At the HSE06 level, HfSi2C3 [Pmm2] shows a theoretical bandgap energy of 1.09 eV.
According to AM05, MgCd2Hg2Se5 [R3m] has an atomic volume of 28.4 Å³/atom.
At the GGA-PBEsol level, ScPd2Sb [I4/mmm] (remark: doubtful) shows an orientationally averaged unscreened plasma frequency of 1.746 eV and an unscreened plasma energy in the basal plane of 1.728 eV.
At the r²SCAN level, Ru3Cu2Al5 [P2/m] shows an atomic volume of 13.1 Å³/atom.